DFT results

[PBEsol] Hf-doped rutile TiO2 (1 Hf replacing Ti in 8 formula units), (110) film at +2% biaxial strain, space group Cm, the ideal rutile cell's axes a ≤ b (remark: the same calculation in r2SCAN+rVV10 missed its lab check; functionals disagree on whether it's polar; for one orientation of the dopants; the cell is polar, so this may be a frozen ferroelectric's response; r2SCAN+rVV10 missed a lab check of how strain shifts anatase's soft mode; undoped rutile TiO2 comes out much too soft): soft-mode frequency along the a axis = 53 cm⁻¹, soft-mode frequency ωs in the b direction = 53 cm⁻¹, polar soft-mode frequency ωSM along c = 53 cm⁻¹, relative weight of the soft mode in the phonon part of the permittivity (E ∥ a) = 0.31, soft-mode dielectric strength normalised to the sum over all polar phonons (E ∥ b) = 0.31, soft-mode fraction of the ionic dielectric tensor component ε_ion,cc = 0.25
[HSE06] monoclinic HfO2, substitutional Zr impurity at the Hf site (Zr_Hf), charge -1, spin 1/2, about C1 symmetry, nucleus: Hf with 7 O at 2.05 to 2.25 Å, 3.57 Å from the atom with the most spin (remark: hardly checked against measurements for such a metal; the orbital term is left out, and may be large; the isotropic part lacks core polarization): isotropic hyperfine coupling constant of ¹⁷⁷Hf = 7.50 MHz, ¹⁷⁷Hf anisotropic hyperfine parameter b (A∥ = a + 2b) = 0.29 MHz
[HISS] near-interfacial V_O defect with one N atom added, a-Al2O3 on a-In3GaZn2O8, 0.4 Å deep in a-Al2O3, measured from interface 2 (remark: one site in one model; a metastable level in HSE06; the same calculation in HSE06 missed its lab check): Et − Ev (0/-1), a-In3GaZn2O8 = 1.93 eV
[r²SCAN-D4//ωB97X-D3(BJ)] gas-phase dissociative electron attachment e⁻ + Ti(MeCp)Br3 → TiBr3 + MeCp⁻ (remark: not checked against measurements): minimum energy thermochemically required for the reaction at 0 K = 1.72 eV
[ωB97M-V//r²SCAN+rVV10] amorphous SiO2 with 4.1 OH/nm², reaction O-H* + O-SiPh(OMe)2* → (O)2SiPh(OMe)* + MeOH (later ligand exchange; following O-H* + SiPh(OMe)3 → O-SiPh(OMe)2* + MeOH; the grafted Si is bonded to one O of the surface), 1.45 nm² surface cell (remark: not checked against measurements; one patch of a glass that a learned potential made): ΔE_rxn (separated products, best site found) = 0.80 eV
[ωB97M-V//ωB97X-D3(BJ)] O⁻ formation from gaseous RhOI by electron-induced ion-pair dissociation, leaving RhI⁺ (remark: not checked against measurements; unsure, as CCSD(T) disagrees; includes a large, rough spin-orbit shift; a ground state's spin is unsure): minimum energy thermochemically required for the reaction at 0 K = 10.24 eV
[r²SCAN+rVV10] H-terminated 4H-SiC(0001) with bilayer steps, band of the bend of SiH bonded to three C (2 modes per cell) at the reacting site before the step H* + H* → H2(g) (at an atom of a step's edge and the lower terrace's nearest (C-H and Si-H); with very narrow terraces), cell area 2.6 nm² (remark: not checked against measurements; less sure, as it couples to atoms that were held): surface-normal component of the infrared intensity per cell = 0.1 km/mol
[r2SCAN] O at an interstitial site in amorphous In-Ga-Zn oxide (In:Ga:Zn = 2:1:1 at. ratio), site with a peroxo group for q = 0, binding Ga (2.05 Å) and two In (2.49, 2.60 Å) through one O, and two In (2.15, 2.21 Å) through the other (remark: a learned potential made the glass; not checked against measurements, and a related check on crystals missed; one site in one model; includes a lasting rearrangement of the glass): (0/2-) charge transition level above the VBM = 0.60 eV
[PBEsol] polar orthorhombic (Pca21) Hf0.5Zr0.5O2 with Sr on 6.25% of the cation sites and compensating vacancies on 3.12% of the O sites, (111) film at +2% biaxial strain, one quasi-random Hf15Zr15Sr2O62 cell, single domain, axis 1 the long one and 3 along the polarization as counted from fluorite (remark: not checked against measurements; the polar phase is strongly distorted; the atoms moved further after the cell was relaxed, which leaves some stress): stiffness tensor element c44 = 67 GPa, stiffness tensor element c55 = 46 GPa, stiffness tensor element c66 = 53 GPa
[r²SCAN-D4//ωB97X-D3(BJ)] the gas-phase dissociative ionization e⁻ + MeOCH2CH2OMe → CH3OCH2CH2O + CH3⁺ + 2 e⁻, parent molecule: 1,2-dimethoxyethane: minimum energy thermochemically required for the reaction at 0 K = 13.26 eV
[r2SCAN] Ir (Fm-3m, #225), substitutional Hf solute on the Ir site at a coherent (111) twin boundary (remark: not checked against measurements; the reference site may not be converged): E_seg at the site nearest the fault plane, negative for binding = -0.100 eV, segregation energy at the lowest-energy site near the fault (negative = bound) = -0.191 eV
[DD-RSH-CAM] 2H-WSe2, substitutional Pt impurity at the W site (Pt_W) (remark: spin-orbit coupling matters here, and is left out; less sure for a partly filled d or f shell): (0/-) charge transition level above the VBM = 0.75 eV, (0/-) charge transition level below the CBM = 0.76 eV
[harmonic transition-state theory on RPBE//rev-vdW-DF2] loss of H from cyclo[C(CH(CH2)2)CHCC(CH3)(O)CHCH]* to the surface, giving cyclo[C(CH(CH2)2)CCHC(CH3)(O)CCH]* + H*, on Ru(10-15): log10 of the forward rate constant in s⁻¹ at 200 °C = 6.2, log10 of the forward rate constant in s⁻¹ at 300 °C = 7.5, log10 of the forward rate constant in s⁻¹ at 400 °C = 8.4, log10 of the site-normalized backward rate constant in s⁻¹ at unit coverages, 300 °C = 6.4
[HSE06-D3(BJ)//r²SCAN+rVV10] amorphous Al2O3 with 7.2 OH/nm², reaction O-H* + MoO2Cl2 → O-MoO2Cl* + HCl at a full inhibitor layer of CF3C2H4SH (bound by CF3C2H4SH + OH* → C3H4SF3* + H2O; 2.7 per nm²), less one molecule per cell,, 1.11 nm² supercell (remark: not checked against measurements; from a constrained structure, not a true saddle; one patch of a glass that a learned potential made; the slab has a lower form): transition-state energy relative to the separated reactants = -0.12 eV, activation barrier from the adsorbed state = 1.44 eV
[HSE06 on r²SCAN+rVV10 geometries] Pca2₁ Hf0.5Zr0.5O2 with 6.25% Ga on cation sites, compensated by vacancies on 1.56% of O sites, uniform switching with polar-spacer interchange, (111) film, ε_biax = +1%, one quasirandom Hf15Zr15Ga2O63 cell (remark: not checked against measurements): ferroelectric switching barrier = 39.6 meV per formula unit
[B2GP-PLYP-D3(BJ)//ωB97X-D3(BJ)] gas-phase dissociative ionization e⁻ + ZrCp(NMe2)2 → Zr(NMe2)2⁺ + Cp + 2 e⁻ (remark: not checked against measurements): minimum energy thermochemically required for the reaction at 0 K = 9.98 eV
[harmonic transition-state theory on RPBE//rev-vdW-DF2] the reaction Ru(tmm)(CO)3* → Ru(CH2C(CH)CH2)(CO)3* + H* on Ru/Si-terminated CsCl-type RuSi(110) precovered with 2.4 tmm per nm², 1.7 nm² cell, tmm: trimethylenemethane (remark: may be too fast, as any rise to the separated fragments isn't counted): log10(reaction probability per collision from the gas) at 300 °C, site blocking by the layer ignored = -26.6
[PBEsol] cuprite Cu2O, Li at an interstitial site (Li_i), lowest-energy structure on the migration pathway (remark: not checked against measurements): relaxation volume in charge state +1 with the Fermi level at the valence band maximum = -9.5 Å3, charge-state +1 relaxation volume, Fermi level pinned to the conduction band edge = -6.6 Å3
[detailed balance with unit sticking on r²SCAN+rVV10//rev-vdW-DF2] PF3 adsorbed on Al/Rh-terminated RhAl(110) (remark: the same calculation in rev-vdW-DF2 missed its lab check on binding energies): log10 of the rate constant for desorption in s⁻¹ at 200 °C = -5.3, log10 of the rate constant for desorption in s⁻¹ at 300 °C = -1.6, log10 of the rate constant for desorption in s⁻¹ at 400 °C = 1.1
[r²SCAN-D4//ωB97X-D3(BJ)] reaction intermediate of Ir(CH2CHCH2)(CO)3(g) + Si2H6(g) → Ir(SiH3)(CO)3(g) + SiH3CH2CHCH2(g), singlet spin state, its reacting bonds limited to the old iridium–carbon and the new iridium–silicon (remark: not checked against measurements): H − H(separated reactants) at 298 K = -63.9 kJ/mol
[r2SCAN] Pca2₁ Hf0.5Zr0.5O2 with 12.5% Nd on cation sites, compensated by vacancies on 3.12% of O sites, σ = 0, Hf14Zr14Nd4O62 SQS (one configuration), monodomain, direction 1 = longest axis, direction 3 = +P defined from the fluorite structure (remark: not checked against measurements): stiffness tensor element c11 = 301 GPa, stiffness tensor element c22 = 358 GPa, stiffness tensor element c33 = 362 GPa, stiffness tensor element c23 = 128 GPa, stiffness tensor element c13 = 105 GPa, stiffness tensor element c12 = 131 GPa
[ωB97M-V//PBE0-D3(BJ)] gas-phase reaction SiH3OCH(CH3)2 → SiHOCH(CH3)2 + H2 (remark: not checked against measurements): enthalpy of reaction at 298 K = 172.1 kJ/mol
[r²SCAN+rVV10] 6-cation-layer α-Ga2O3(11-20) slab (corundum, R-3c) in vacuum, indexing cell 5.0 Å × 5.0 Å × 13.4 Å, H2O uptake of 2 per 39 Å² per side (remark: not checked against measurements): interlayer relaxation between cation layers 1 and 2 relative to the bulk (numbered from the surface, averaged over both faces) = 0.7 %, interlayer relaxation between cation layers 2 and 3 relative to the bulk (numbered from the surface, averaged over both faces) = -0.1 %, interlayer relaxation between cation layers 3 and 4 relative to the bulk (numbered from the surface, averaged over both faces) = 0.0 %
[ωB97X-D3(BJ)] gaseous SiEt(OMe)2⁺, singlet, cation of: ethyldimethoxosilicon: ZPVE = 4.164 eV